Ca1 Cu3 Mn1 O12 Tc3 [R-3] | r2SCAN+U+rVV10 | B0 222 GPa
Ir3 O8 Ti1 [P2] | r2SCAN | B0 258 GPa
Mn2 O5 P1 [C2/c] | r2SCAN+U | crystal density 3.97 g/cc | energy relative to competing phases 21 meV atom⁻¹
rutile MnF2 [P42/mnm] | r2SCAN+U | magnetization M 0.00 μ_B/atom
O1 Ru1 Ti2 [C2/m] | r2SCAN | average volume per atom 12.7 Å³ per atom
SnOS [P21/c] | r2SCAN+rVV10 | calculated electronic band gap 1.59 eV
Au1 Bi1 Cs2 [P21/m], (021) slab | r2SCAN | surface energy 0.21 J/m^2
Ba1 Mg1 Se2 [Pnma], (102) slab | r2SCAN+rVV10 | surface energy 0.61 J/m^2
N4 Si2 Zr1 [Cc] | r2SCAN | formation energy per atom -1.36 eV/atom
ZrMoMn [Imma] | r2SCAN | B0 149 GPa
La3 Mn1 N5 [I4/mcm], double counting: fixed, bands: pbesol, kelvin: 600 | PBEsol+DMFT at 600 K with a fixed double counting, paramagnetic | calculated paramagnetic-phase band gap from dynamical mean-field theory 0.0 eV | DMFT mass renormalization 1.47 | γ per formula unit (DMFT) 23.7 mJ/(mol K²) | largest long-time local moment (z component, paramagnetic DMFT) 0.67 Bohr magnetons | largest single-axis instantaneous local moment from dynamical mean-field theory 1.89 Bohr magnetons
Ba3 Mo2 Nb2 O12 [Fdd2] | r2SCAN | maximum local moment m_max 0.78 Bohr magnetons | μ0M 0.00 T | abs(P(EF)) 0.00 % | energetic preference for ferromagnetism over the lowest-lying alternative ordering -48.7 meV per magnetic atom
Ge1 Ra1 Te4 Tl2 [P21/c] | r2SCAN | B0 14 GPa
Ga3 P4 [Cm] | r2SCAN+rVV10 | formation energy per atom -0.40 eV/atom
Co2NiCu3As3 [C2/m] | r2SCAN+rVV10 (remark: the magnetic order is undecided) | maximum local moment m_max 0.70 Bohr magnetons | μ0M 0.07 T | abs(P(EF)) 14 % | energetic preference for ferromagnetism over the lowest-lying alternative ordering 0.0 meV per magnetic atom
Al7 La1 O18 V6 [R-3], (5-3-22) slab | r2SCAN | surface energy 1.15 J/m^2
HfGe3 [Imma] | r2SCAN | crystal density 8.66 g/cc | energy relative to competing phases 47 meV atom⁻¹ | energy of cohesion 4.81 eV/atom | Fermi-level density of states 0.20 per eV per atom
Ba1 Nb1 Se5 Zr1 [P-1] | r2SCAN | formation energy per atom -1.56 eV/atom
Ba1 O24 Sr7 Tc4 Ti4 [P4/mmm] | r2SCAN, from the elastic constants | polycrystalline longitudinal sound velocity 7.55 km s⁻¹ | vt (polycrystal) 4.27 km s⁻¹ | Debye temperature θD calculated from elastic constants 613 K
Er2 O36 Ru12 Sr3 [R-3m] | r2SCAN | average volume per atom 13.2 Å³ per atom
Hf2 Si1 [I4/mcm], (001) slab | r2SCAN | surface energy 2.38 J/m^2
ZnBe3Se4 [P-43m] | r2SCAN | B0 76 GPa
CuSeO4 [Pnma] | r2SCAN+U+rVV10 | modulus of rigidity (G) 27 GPa | Young's modulus 73 GPa
Cd1 La1 Li1 O6 Te1 [R3] | r2SCAN+rVV10 | crystal density 6.70 g/cc | energy relative to competing phases 29 meV atom⁻¹ | energy of cohesion 4.82 eV/atom
Cr2GeC MAX phase [P63/mmc] | PBEsol (remark: the magnetic order is undecided) | magnetization M 0.00 μ_B/atom
Ag4 Au3 Ca3 [P21/m] | r2SCAN | average volume per atom 21.5 Å³ per atom
Hg1 Li1 Mn2 [Fm-3m] | r2SCAN | magnetization M 0.00 μ_B/atom
Ag2 O3 Sr2 [I4/mmm] | r2SCAN | formation energy per atom -1.55 eV/atom
C7 Hf12 N4 [P3m1] | r2SCAN | magnetization M 0.00 μ_B/atom
Ba1 S3 Ti1 [Pna21] | r2SCAN+rVV10 | magnetization M 0.00 μ_B/atom
tulameenite (FePt2Cu) | r2SCAN | formation energy per atom -0.29 eV/atom
Bi1 Nb6 Sb1 [F4132] | r2SCAN | magnetization M 0.00 μ_B/atom